Simulation summary

* rhombohedral Sr7Hf(BO3)6 (R-3), Si_B: DD-RSH-CAM transition level (+1/−1) above Ev 6.18 eV, transition level (+1/−1) below Ec 2.10 eV
* monoclinic HfO2 (P21/c), N on O's site next to a vacancy of O: HSE06 hybrid DFT (remark: N_O–v_O(+6) may not be converged; the host may rearrange around N_O–v_O(+5)) transition level (+6/+5) above Ev 0.98 eV, transition level (+6/+5) below Ec 4.70 eV